Computed values

We ran hybrid DFT (HSE06) on a Mo dopant on a Si site (MoSi) in 4H-silicon carbide (P6₃mc) (4H polytype, charge -1, spin 3/2, on the quasi-cubic site of Si, about Cs symmetry, nucleus: C with 3 Si at 1.85 Å and 1 Mo at 2.09 Å, 2.09 Å from the atom with the most spin) and found that its ¹³C hyperfine A-tensor eigenvalue closest to zero is -10.5 MHz, its middle principal component of the carbon-13 HFC tensor (ordered by magnitude) is -12.1 MHz, its largest-magnitude principal value of the ¹³C hyperfine tensor is -12.5 MHz and its core polarisation term of the ¹³C isotropic HFCC is 0.61 MHz. When substitutional W (WC) in carbon (Fd-3m) (charge -1, spin 1/2, about D2d symmetry, nucleus: C with 4 C at 1.53 to 1.55 Å, 4.38 Å from the atom with the most spin, mean of 4 alike) is calculated with hybrid DFT (HSE06), the ¹³C hyperfine A-tensor eigenvalue closest to zero is 3.11 MHz, the middle principal component of the carbon-13 HFC tensor (ordered by magnitude) is 3.20 MHz, the largest-magnitude principal value of the ¹³C hyperfine tensor is 3.90 MHz and the core polarisation term of the ¹³C isotropic HFCC is 0.04 MHz.